β-Si3N4(0001) with surface densities of 6.0 nm⁻² for NH2 and 6.0 nm⁻² for NH, band of the N-H stretch of weakly hydrogen-bonded NH bonded to two Si (one mode per cell) at the reacting site after the step N-H* + SiCl4 → N-SiCl3* + HCl, lateral cell size 1.5 nm² | rev-vdW-DF2 (remark: such values missed their lab check in r2SCAN+rVV10; the product may have lower forms) | harm. freq. 3361 cm-1
clean wurtzite ZnO(10-10) surface, reaction ZrCp(NMe2)3 → Zr(C5H5)(NMe2)2* + NMe2* (dissociative adsorption), 1.34 nm² slab cell | RPBE//r2SCAN+rVV10 (remark: not checked against measurements) | pre-reaction adsorption energy, negative when bound -0.01 eV | energy of the product relative to the separated reactants 0.26 eV | E_rxn at the most stable site found (product vs. separated reactants) -0.81 eV
clean Cu(110) surface, surface Cu atom (bonded to H and 7 Cu, and to Si of the adsorbate; 0.1 Å above the adsorbate-free surface's top heavy atom; one of 2 alike) beside the adsorbed product of the step SiH2Cl2 → SiH2Cl* + Cl*, coverage = 0.93/nm2 | r2SCAN ΔSCF on r2SCAN+rVV10 geometries (remark: its lab check passed, but had no case like this; the product may have lower forms) | Cu 2p3/2 BE (vs. E_F, one-point calibration to experiment) 933.06 eV | Cu 2p3/2 CLS relative to the substrate component 0.26 eV | initial-state term of ΔE_B(Cu 2p3/2) relative to the substrate line 0.21 eV | Cu 2p3/2 XPS shift due to final-state effects, measured from the substrate's own peak 0.05 eV
amorphous-phase GeS2, reaction Ge-S + H2 → Ge-H + H-S of one molecule with one Ge-S bond, transition state for attack on a representative 2.22 Å Ge–S bond, attacked Ge coordinated by 4 S, leaving S by 2 Ge at 106° to that bond | r2SCAN+rVV10 (remark: a learned potential made the glass) | magnitude of the imaginary frequency with all other glass atoms fixed 1152 cm-1 | Ge(attacked)–S(leaving) distance 2.71 Å | d(Ge–H) between the attacked atom and the attacking atom from the molecule 1.78 Å | distance between the attacking H of the molecule and the transferred H 0.97 Å | internuclear distance r from the migrating H to the leaving-group S 1.72 Å
Hf(NEtMe)4 adsorbed on bare Al(111), non-dissociative adsorption, θ = 0.69 nm⁻² | r2SCAN+rVV10 | E_def,surf 0.60 eV | adsorbate preparation energy 3.13 eV | interaction term of the adsorption energy, with adsorbate and surface in their deformed geometries -5.23 eV | nonlocal vdW term of the adsorption energy -0.98 eV
gaseous PMe2(NiPr2)⁺, doublet, cation of: (diisopropylamino)dimethylphosphine | ωB97X-D3(BJ) | P(center)–C(ligand) distance 1.806 Å | P–N interatomic distance 1.645 Å | ∠C–P–C 106 degrees | smallest angle between P–C and P–N bonds at the same P atom 110 degrees | largest carbon–phosphorus–nitrogen bond angle 112 degrees
OH-terminated anatase TiO2(001) with 4.7 terminal OH groups per nm², reaction O-H* + SiH2(NEt2)2 → O-SiH2(NEt2)* + HNEt2 (first ligand exchange), 1.28 nm² slab cell | HSE06-D3(BJ)//r2SCAN+rVV10 (remark: not checked against measurements) | energy of reaction between isolated reactants and isolated products -1.22 eV | E(adsorbed products) − E(separated reactants), before desorption -1.67 eV | desorption energy E_des (gaseous product) 0.46 eV
a-InGaZnO (In:Ga:Zn = 2:3:1), O atom (bonded to 1 In, 1 Ga and 1 Zn; 1.63 Å from the defect) at interstitial H (charge +1; as a hydroxyl; nearest metals Ga at 2.6 Å, Zn at 2.6 Å, In at 2.7 Å, In at 2.7 Å and In at 2.7 Å) | HSE06 on r2SCAN geometries (remark: such values missed their lab check; a learned potential made the glass; the structure isn't a minimum in HSE06; includes a lasting rearrangement of the glass) | NQCC C_Q for ¹⁷O -4.47 MHz
gas-phase dissociative ionization e⁻ + Zr(OMe)4(PH3) → Zr(OMe)4⁺ + PH3 + 2 e⁻ | PBE0-D3(BJ)//ωB97X-D3(BJ) (remark: not checked against measurements) | E_th (thermochemical, 0 K) 8.93 eV
silicon vacancy (V_Si) in the vicinity of the Si(111)-SiO2 interface, 4.7 Å from interface 2 into the Si, bonded to 4 Si atoms | DFT (r2SCAN) (remark: one site in one model; a nearby site is lower; a lower state of another sort isn't counted; includes a wider rearrangement of the stack; its rebonding leaves an atom further out short of a bond; not converged with the cell's size; the same calculation in HSE06 missed its lab check) | defect effective U parameter centered on charge state +1 0.32 eV
α-Al2O3, nearest-neighbor Ge_Al–Zr_Al pair, ground-state configuration in each charge state | hybrid DFT (HSE06) (remark: not checked against measurements) | formation energy change ΔE_form at the VBM for defect charge -2 and a -1.5% hydrostatic change in cell volume 723 meV | formation energy change ΔE_form at the VBM for defect charge -2 and a +1.5% hydrostatic change in cell volume -701 meV | formation energy at -2% (001) biaxial strain relative to the unstrained crystal, charge state -2, Fermi level at the valence band maximum 1901 meV | formation energy at +2% (001) biaxial strain relative to the unstrained crystal, charge state -2, Fermi level at the valence band maximum -2253 meV | formation energy relative to the unstrained crystal at -1% strain under [100] uniaxial stress, charge -2, Fermi energy at the valence band edge 322 meV | formation energy relative to the unstrained crystal at +1% strain under [100] uniaxial stress, charge -2, Fermi energy at the valence band edge -406 meV
rutile SnO2 in P42/mnm, V migration by the interstitial mechanism, path: the lowest for long-range travel along one line, charge +3 | hybrid DFT (HSE06) (remark: not checked against measurements) | activation barrier for hopping 0.78 eV | pressure derivative of the migration barrier, dE_m/dP 2.7 Å3
Sc at the Σ17 (530)/[001] STGB of body-centered cubic Mo, 1 solute atom per 0.87 nm² | RPBE (remark: the same calculation in r2SCAN missed its lab check) | energy change on moving the solute from a substitutional site in bulk Mo to the most stable segregation site -0.45 eV
hydroxylated monoclinic HfO2(-111), 2.3 terminal and 2.3 bridging OH groups per square nanometre, after 4.6 OH-to-fluorine exchanges per square nanometre, one impact of a neutral 25 eV Ar atom, incident at 0° to the surface normal, trajectory 1.81 Å and 0.91 Å from two O atoms at depths of 0.2 Å and 1.0 Å below the top respectively, 0 K slab | r2SCAN molecular dynamics (remark: not checked against measurements; one trajectory, not a mean) | number of bonds of the slab remaining broken among retained atoms, after relaxation 0.00
Ru in P63/mmc, cleavage through a sheet of Cu on Ru sites in the (0001) plane, 5.26 Cu per nm² or 1 per 3 primitive cells of the plane, neutral cell, cut between atomic planes 2.13 Å apart | DFT (r2SCAN) (remark: this method missed its lab check) | change in relaxed cleavage energy per copper atom (energy of segregation from the crystal to the cleaved surface, negative means embrittlement) -0.86 eV | relative change in relaxed work of separation with respect to the pure crystal -12.7 %
ZrSi2 in Cmcm, S at a vacancy trap on the Zr sublattice, S next to 2 Si and 5 Zr, displaced Si neighbours, energy includes creating the vacancy, H2S precursor with H2 by-product as S source, removed Zr to pure Zr | DFT (r2SCAN) (remark: not checked against measurements) | solution energy without ZPE correction 4.66 eV | ZPE-corrected solution energy 4.56 eV
amorphous SiO2 slab bearing 4.1 OH per square nanometer of surface, band of the Hf-Cl stretch of Cl bonded to Hf (one mode per cell) at the reacting site before the step (O)2HfCl2* + H2O → (O)2HfCl(OH)* + HCl (earlier: HfCl4 binds at O-H and loses Cl as HCl, then the grafted group loses Cl as HCl to another O-H), lateral cell size 1.5 nm² | rev-vdW-DF2 (remark: one small patch, and a learned potential made the glass) | d_avg of the bonds involved in the stretching mode 2.317 Å
the transition state of the gas-phase abstraction Sc(Me-amd)Cp2 + OH → Sc(CH3NC(CH2)NCH3)Cp2 + H2O, doublet path; Me-amd: N,N'-dimethylacetamidinate | ωB97X-D3(BJ) | C-H distance (breaking bond) 1.21 Å | MBO(C–H) for the breaking bond 0.69 | bond-forming O···H distance 1.34 Å | MBO of the forming O–H bond 0.34
low-density a-InGaZnO4 model with ρ = 5.53 g·cm⁻³, O atom (neighbours In at 2.16 Å (which has 6 O), Zn at 2.21 Å (5 O), In at 2.24 Å (4 O), In at 2.25 Å (6 O); 3.24 Å from the defect) at an O vacancy holding one H (charge 0; as H on metal; the missing O was bonded to 1 In, 1 Ga and 1 Zn; nearest metals Ga at 1.7 Å, Zn at 2.2 Å, In at 2.6 Å, Zn at 3.1 Å and Zn at 3.5 Å) | HSE06 on r2SCAN geometries (remark: a learned potential made the glass; this form is never the stable one in HSE06) | s contribution to the local spin moment in the PAW sphere 0.006 electrons | atomic p spin population (PAW sphere) 0.062 electrons
amorphous indium gallium oxide with an atomic In:Ga ratio of 3:1, In atom (bonded to 6 O; to 5 O without the defect; 2.59 Å from the defect) at interstitial H (charge +1; as a hydroxyl; nearest metals In at 2.6 Å, In at 2.6 Å, In at 2.6 Å, In at 2.8 Å and In at 3.2 Å) | DFT (r2SCAN) (remark: such values missed their lab check, which had only other elements; a learned potential made the glass; includes a lasting rearrangement of the glass) | C_Q (e²qQ/h) of ¹¹⁵In 392 MHz | asymmetry parameter η of the electric field gradient tensor 0.29
cristobalite-like GeSe2 in I-42d, I_Se defect | DD-RSH-CAM (remark: this method missed its lab check) | (+1/-1) level relative to the valence band maximum 1.72 eV | (+1/-1) level's depth below the conduction band minimum 1.13 eV
reaction Cu(Me-amd)* → Cu(CH3NC(CH3)NCH2)* + H* on Al-terminated θ-CuAl2(001) precovered with 6.8 CH3 per nm², 1.46 nm² cell, Me-amd: N,N'-dimethylacetamidinate | harmonic transition-state theory on optB88-vdW//rev-vdW-DF2 (remark: the same calculation in rev-vdW-DF2 missed its lab check on clean surfaces' barriers; the surface itself rearranges; the layer rearranges into a higher form than its reference, and a lower one may exist; may be too fast, as any rise to the separated fragments isn't counted) | log10 k_fwd (s⁻¹) at 200 °C -1.7 | log10 k_fwd (s⁻¹) at 300 °C 0.9 | log10 k_fwd (s⁻¹) at 400 °C 2.8 | log10 of the reactive sticking coefficient at 300 °C, neglecting site blocking by the layer 0.0
amorphous Y2Si2O7 with one added Mo atom, midgap Fermi level | DFT (r2SCAN) (remark: not checked against measurements; a learned potential made the glass) | lowest-energy charge state 2 e
α-phase AlF3(11-20), reaction Al* + 3 F* + 2 HI(g) → Al vacancy + AlFI2(g) + 2 HF(g) at a top Al atom (originally bonded to 5 F), lateral cell area of 1.39 nm² | r2SCAN+rVV10 (remark: this method missed its lab check on which materials etch) | ΔE_rxn per atom removed (overall reaction) 4.92 eV
amorphous indium gallium oxide with an atomic In:Ga ratio of 2:1, In atom (bonded to 5 O; to 7 O without the defect; 2.70 Å from the defect) at an O vacancy (charge +2; the missing O was bonded to 1 In and 2 Ga; nearest metals Ga at 2.6 Å, In at 2.7 Å, In at 2.9 Å, Ga at 2.9 Å and Ga at 3.5 Å) | LAK on r2SCAN geometries (remark: such values missed their lab check, which had only other elements; a learned potential made the glass; includes a lasting rearrangement of the glass) | C_Q (e²qQ/h) of ¹¹⁵In 248 MHz
interstitial O in amorphous In-Ga-Zn oxide (In:Ga:Zn = 10:1:1), at a site where it rests at charge 0 as a peroxide ion, with O bonded to Ga at 1.86 Å, In at 2.40 Å, and O bonded to Zn at 2.19 Å, In at 2.20 Å, In at 2.22 Å | DD-PBE0 (remark: a learned potential made the glass; not checked against measurements, and a related check on crystals missed; a single hole may be bound too weakly; one site in one model; a lower form exists) | (-1/-2) level's depth below the conduction band minimum 1.05 eV | (-1/-2) level relative to the valence band maximum 1.87 eV
an α-In2Se3-type monolayer of Ga2S2Se (S-Ga-S-Ga-Se from the bottom), relaxed from a polar start, fourfold metal below and sixfold above | HSE06 on r2SCAN+rVV10 geometries (remark: not checked against measurements) | computed band-gap energy 1.8 eV
PtSi in Pnma, off-center O on Si's site | RPBE + defect scattering theory (remark: not checked against measurements; the crystal distorts easily, so it may depend on the cell; may depend on the cell's size; only metastable, as the same atoms are lower as a pair) | direction-averaged residual resistivity per atomic percent in the dilute limit 51.1 μΩ cm per at.%
tetragonal P42/nmc ZrO2 with Y substituting 3.12% of the cation sites and H substituting 1.56% of the anion sites, zero external stress, random alloy modelled by one Zr31YO63H SQS | hybrid DFT (HSE06) (remark: not checked against measurements) | computed band-gap energy (counting any defect levels) 5.5 eV
Ta in Im-3m, fluorine atoms inserted at random interstitial positions, concentration of 3.0 per 100 host sites | r2SCAN on PBEsol geometries | approx. Ta share of PDOS(E_F) 100 % | approx. F share of PDOS(E_F) 0.0 %
InSb in F-43m, cleavage on the (111) plane, cut between atomic planes 2.84 Å apart, with In outermost on one side and Sb on the other | DFT (r2SCAN) (remark: on a k-mesh that may miss the band edges) | computed band gap at a rigid opening of 1.05 Å 0.00 eV | computed band gap at a rigid opening of 1.4 Å 0.00 eV | computed band gap at a rigid opening of 1.9 Å 0.00 eV | computed band gap at a rigid opening of 2.6 Å 0.00 eV | computed band gap at a rigid opening of 3.6 Å 0.00 eV
amorphous In-Ga-Zn oxide (In:Ga:Zn = 2:2:1), hydroxyl's O at interstitial H (charge +1) | r2SCAN with a full core hole (remark: such values missed their lab check; a learned potential made the glass; some sites include a lasting rearrangement of the glass) | O K-edge XAS center-of-mass shift vs. the same atom with no defect (avg. of the 3 sites with 2 O–In and 1 O–Ga bonds) 0.82 eV | O K-edge XAS center-of-mass shift vs. the same atom with no defect (avg. of the 4 sites with 2 O–In and 1 O–Zn bonds) 0.96 eV | O K-edge XANES centre-of-gravity shift relative to the defect-free host at the same atom, averaged over the 4 sites coordinated by 3 In 1.06 eV | O K-edge XAS center-of-mass shift vs. the same atom with no defect (avg. of the 5 sites with 1 O–In and 1 O–Ga bonds) 1.06 eV | O K-edge XANES centre-of-gravity shift relative to the defect-free host at the same atom, averaged over the 4 sites coordinated by 1 In, 1 Ga and 1 Zn 0.81 eV | O K-edge XAS center-of-mass shift vs. the same atom with no defect (avg. of the 3 sites with 1 O–In and 1 O–Zn bonds) 0.82 eV